rhombohedral ordered Mg2Ge0.5Sn0.5 (R-3m, no. 166) by HSE06 -> computed band gap 0.32 eV
orthorhombic ordered SrRu2Si1.5Ge0.5 (Amm2, no. 38), at 10 GPa by r2SCAN -> computed band gap 0.00 eV
trigonal Cs4 Pb1 Sb4 Sn3 (P3m1, no. 156) by r2SCANh -> computed band gap 0.54 eV
tetragonal Ge1 Li2 Pb1 S4 (I-42m, no. 121) by HSE06 -> computed band gap 3.05 eV; vs expt.: band gap = 2.41 eV (tetragonal)